According to r2SCAN, Pt1 Rh1 Zr6 (space group No. 139) has an absorption of a small sphere in water (400 to 700 nm) of 16 μm²/μm³ and an absorption of a small sphere in water (700 to 1350 nm) of 3.7 μm²/μm³.
At the r²SCAN+U level, C6 Ca3 Fe2 Mg1 O18 (space group No. 2) shows an elastic constant (C11) of 191 GPa, an elastic constant (C12) of 87.9 GPa, an elastic constant (C13) of 65.5 GPa, an elastic constant (C22) of 192 GPa, an elastic constant (C23) of 69.5 GPa and an elastic constant (C33) of 113 GPa.
At the r2SCAN level, La3 Sc2 Sn3 (space group No. 193) shows a resistivity times mean free path along worst axis of 57.5 ×10⁻¹⁶ Ω m² and a spin polarisation of current of 22 %.
According to r2SCAN, SrMg4In (space group Pmma) has a volume of 27.5 Å³ per atom.
At the r2SCAN level, La2 Mg1 O6 Pt1 (space group No. 148) shows a mean Bader charge (La) of 2.15 e, a mean Bader charge (Mg) of 1.76 e, a mean Bader charge (Pt) of 1.56 e and a mean Bader charge (O) of -1.27 e.
According to r2SCAN, Ni8 Pt2 Sn1 (space group No. 12) has a states at the Fermi level per eV per atom of its element (Ni 3d) of 1.26, a states at the Fermi level per eV per atom of its element (Pt 5d) of 0.67, a states at the Fermi level per eV per atom of its element (Sn 5s) of 0.071 and a states at the Fermi level per eV per atom of its element (Sn 5p) of 0.23.
According to r2SCAN, La2 Sn1 Zn7 (space group No. 115) has a unscreened plasma energy of free electrons of 4.45 eV, a least unscreened plasma energy over polarisations of 3.59 eV, a lowest plasmon of 12.67 eV, a plasmonic quality −ε1/ε2 at 633 nm of 0.09, a sunlight absorbed by an opaque piece of 39 % and a daylight through a 10 nm film of 22 %.
At the r2SCAN level, LaOs4B4 (space group P42/n) shows a mean Bader charge (La) of 1.64 e, a mean Bader charge (Os) of -0.24 e and a mean Bader charge (B) of -0.18 e.
At the r2SCAN level, Ag1 F6 Na2 Y1 (space group No. 14) shows an electrons per atom (filled shells, Ag 4d) of 9.9, a band centre from the valence band top (filled shells, Ag 4d) of -0.97 eV, an electrons per atom (filled shells, Y 4d) of 1.0, a band centre from the valence band top (filled shells, Y 4d) of -4.16 eV, an electrons per atom (filled shells, F 2p) of 5.7 and a band centre from the valence band top (filled shells, F 2p) of -3.55 eV.
At the r²SCAN+rVV10 level, Ba4 Bi2 O1 (space group No. 11) shows an energy of formation of -1.68 eV per atom.
According to r2SCAN, Au7 Cu5 La1 (space group No. 44) has a colour CIELAB (L*) of 82, a colour CIELAB (a*) of 4, a colour CIELAB (b*) of 8 and a colour CIELAB (C*) of 9.
At the r²SCAN+rVV10 level, C4HF3N2O (space group P21/c) shows a distance to the next valence band of 0.00 eV.